Formula  Symmetry  Case  Theory  Remark  ΔEf [eV atom⁻¹]
Ba2OTe  P4/nmm, #129  -  SCAN  doubtful: it includes the strain energy of another functional's geometry  -2.49
LaYAl2O6  P4/mmm  2 + 2 superlattice  HSE06  -  -3.44